{"formula": "monoclinic Mo3NbSe2Te6", "sg": "Cm, No. 8", "xc": "rev-vdW-DF2", "volume [Å³ per atom]": 24.5}